HSE predicts that orthorhombic ZrNiGeSi [Pmn2$_1$] has a DOS near E$_F$ (about ±0.2 eV) of 0.193 states/eV per atom. PET-OMat-S (machine-learned potential) predicts that trigonal SrCaNCl [P$\bar{3}$m1] has a formation energy from the elements of -1.58 eV atom⁻¹. GGA-PBEsol predicts that rhombohedral KYIn$_2$Br$_6$ [R3] has a compression modulus of 13 GPa. optB88-vdW gives SnTi2S2Se4 [C2] an average volume per atom of 23.7 Å³/atom.